Computed values

crystal, space group, method, energy of formation [eV/atom]
Na2RhH5, P4/mmm, r2SCAN meta-GGA, -0.3
AgScS2, P63mc, r2SCAN+rVV10, -1.4
Rb4BaBi2, R3m, r2SCAN meta-GGA, -0.6
LiNbNi2Bi2, I-42d, r2SCAN+rVV10, -0.2
Ti2Nb8Cu, I4/mmm, r2SCAN meta-GGA, 0.0
Li4Ba3Bi4, Immm, r2SCAN+rVV10, -1.0
CaCo2Si2, I4/mmm, r2SCAN meta-GGA, -0.5
ThAgPb, P63mc, DFT (PBEsol), -0.3
Li2AlCl5, P-1, r2SCAN+rVV10, -2.0
Sr2PtZnGe2, Pmmn, r2SCAN+rVV10, -0.7
CuMgF5, C2/c, r2SCAN meta-GGA, -2.5
rubidium dititanate (Rb2Ti2O5), C2/m, r2SCAN+rVV10, -2.9